r2SCAN meta-GGA predicts that RuAgCo (space group P3m1, trigonal) (with the lattice vectors of RuIrCo) has a density of states within about 0.2 eV of the Fermi level of 0.760 states/eV per atom, a spin polarisation near the Fermi level of -19.22 % and a largest spin moment on one atom of 1.966 μB.
DFT-LDA gives YSc4Pt5 (space group P4/mmm, tetragonal) (remark: doubtful) a density of states within about 0.2 eV of the Fermi level of 0.531 states/eV per atom.